First-principles data

* NaZnP [P4/nmm]: r2SCAN, of the electrons alone refractive index 2.797, birefringence 0.449